Simulation summary

formula; space group; functional; reflectance (450 nm) [%]; reflectance (550 nm) [%]; reflectance (633 nm) [%]; reflectance (650 nm) [%]
Ga₈Cu; No. 139; r2SCAN meta-GGA; 91; 92; 92; 92